{"formula": "NiCr₂S₄", "sg": "Fd3̄m, No. 227", "xc": "r²SCAN", "net magnetic moment μ [μ_B/atom]": 0.57}
{"formula": "Cu₃MnO₆", "sg": "P2₁/c, No. 14", "xc": "r2SCAN+U", "net magnetic moment μ [μ_B/atom]": 0.00}
{"formula": "BaMnSn₂Se₄", "sg": "Cmcm, No. 63", "xc": "r2SCAN+rVV10", "net magnetic moment μ [μ_B/atom]": 0.00}
{"formula": "FeRuAlSi", "sg": "F-43m", "xc": "r²SCAN", "net magnetic moment μ [μ_B/atom]": 0.00}
{"formula": "Sr5La5CuNi4O20", "sg": "P1", "xc": "r2SCAN+U", "net magnetic moment μ [μ_B/atom]": 0.06}
{"formula": "BaCeCuS₃", "sg": "Cmcm, No. 63", "xc": "r2SCAN+rVV10", "net magnetic moment μ [μ_B/atom]": 0.00}
{"formula": "CrSiSe₃", "sg": "R3̄, No. 148", "xc": "r2SCAN+rVV10", "net magnetic moment μ [μ_B/atom]": 0.00}
{"formula": "FeAs₃O₉", "sg": "Cc, No. 9", "xc": "r2SCAN+U", "net magnetic moment μ [μ_B/atom]": 0.00}
{"formula": "Mg₂MnTaO₆", "sg": "P1, No. 1", "xc": "r2SCAN+U", "net magnetic moment μ [μ_B/atom]": 0.40}
{"formula": "La₅CoGa", "sg": "C2/c, No. 15", "xc": "r²SCAN", "net magnetic moment μ [μ_B/atom]": 0.03}
{"formula": "Li₂MnP₄O₁₂", "sg": "Pnma, No. 62", "xc": "r2SCAN+U", "net magnetic moment μ [μ_B/atom]": 0.00}
{"formula": "Hg₂Co₂O₂(SO₄)₂·H₂O", "sg": "Pbcm, No. 57", "xc": "r2SCAN+U", "net magnetic moment μ [μ_B/atom]": 0.00}
{"formula": "La4CTe", "sg": "C2/c", "xc": "r²SCAN", "net magnetic moment μ [μ_B/atom]": 0.16}
{"formula": "Na₂UO₃", "sg": "C2/m, No. 12", "xc": "r2SCAN+U", "net magnetic moment μ [μ_B/atom]": 0.33}
{"formula": "SrFeSbO₅", "sg": "C2/c, No. 15", "xc": "r2SCAN+U", "net magnetic moment μ [μ_B/atom]": 0.00}
{"formula": "CrSn₃Se₆", "sg": "R3, No. 146", "xc": "r2SCAN+rVV10", "net magnetic moment μ [μ_B/atom]": 0.21}
{"formula": "ZrCo6Ga6", "sg": "Immm", "xc": "r²SCAN", "net magnetic moment μ [μ_B/atom]": 0.00}
{"formula": "Li2MnSiO4", "sg": "Pnma", "xc": "r2SCAN+U", "net magnetic moment μ [μ_B/atom]": 0.00}
{"formula": "Na₃Cr₃GeO₈", "sg": "R3̄m, No. 166", "xc": "r2SCAN+U", "net magnetic moment μ [μ_B/atom]": 0.00}
{"formula": "CuMg₂WO₆", "sg": "P1, No. 1", "xc": "r²SCAN", "net magnetic moment μ [μ_B/atom]": 0.00}
{"formula": "KCdTiCl₆", "sg": "C2/c, No. 15", "xc": "r2SCAN+U+rVV10", "net magnetic moment μ [μ_B/atom]": 0.00}
{"formula": "CaCo₂Ga", "sg": "Pmma, No. 51", "xc": "r²SCAN", "net magnetic moment μ [μ_B/atom]": 0.81}
{"formula": "Ra₂CoMoO₆", "sg": "Fm3̄m, No. 225", "xc": "r2SCAN+U", "net magnetic moment μ [μ_B/atom]": 0.00}
{"formula": "Sr₂VS₄", "sg": "P2₁/m, No. 11", "xc": "r2SCAN+rVV10", "net magnetic moment μ [μ_B/atom]": 0.00}